Simulation summary

Task: estimate the r²SCAN result for a two-dimensional crystal of WSSe (uniaxial strain of -0.75% parallel to the shortest primitive vector) (remark: doubtful).
Answer: conduction band minimum below the vacuum level 3.27 eV

Q: What does GGA-PBEsol give for a two-dimensional crystal of Hf3TiS8 (in-plane strain: -1%, biaxial)?
A: The conduction band minimum below the vacuum level is 5.59 eV.

Q: What does HSE give for a two-dimensional crystal of AlN (aluminium nitride)?
A: The conduction band minimum below the vacuum level is 2.11 eV.

Q: What does DFT-LDA give for a sheet of MoSeTe (+4.8% biaxial strain in its plane) (remark: doubtful)?
A: The conduction band minimum below the vacuum level is 4.95 eV.

Task: estimate the RPBE result for a sheet of GeBi2SeTe3 (remark: doubtful).
Answer: conduction band minimum below the vacuum level 4.06 eV

Q: What does r²SCAN give for a two-dimensional crystal of CdCl2 (cadmium dichloride) (in-plane strain: -1%, biaxial)?
A: The conduction band minimum below the vacuum level is 3.63 eV.

Q: What does HSE give for a sheet of TlGaSSe (remark: doubtful)?
A: The conduction band minimum below the vacuum level is 5.29 eV.

Task: estimate the HSE06@PBE result for a two-dimensional crystal of Ge2SeTe (in-plane strain: +1%, biaxial).
Answer: conduction band minimum below the vacuum level 3.45 eV

Q: What does PW91 give for a two-dimensional crystal of GeBi2Te4 (uniaxially strained in-plane by +0.8%, normal to a shortest lattice vector)?
A: The conduction band minimum below the vacuum level is 4.06 eV.

Q: What does HSE give for a sheet of CdGeI4?
A: The conduction band minimum below the vacuum level is 3.48 eV.

Q: What does DFT-LDA give for a sheet of SnGeSe2?
A: The conduction band minimum below the vacuum level is 4.26 eV.

Q: What does GGA-PBE give for a two-dimensional crystal of MoTe2 (molybdenum(IV) telluride)?
A: The conduction band minimum below the vacuum level is 3.79 eV.

Q: What does GGA-PBEsol give for a two-dimensional crystal of Hf2TiSnS8 (uniaxially strained in-plane by +1%, normal to a shortest lattice vector)?
A: The conduction band minimum below the vacuum level is 5.74 eV.

Q: What does SCAN give for a sheet of SnSe2?
A: The conduction band minimum below the vacuum level is 5.24 eV.

Q: What does HSE06@PBE give for a two-dimensional crystal of PbCl2 (plumbous chloride)?
A: The conduction band minimum below the vacuum level is 3.94 eV.

Q: What does GGA-PBE give for a two-dimensional crystal of PbI2 (plumbous iodide) (in-plane strain: +1%, biaxial)?
A: The conduction band minimum below the vacuum level is 4.03 eV.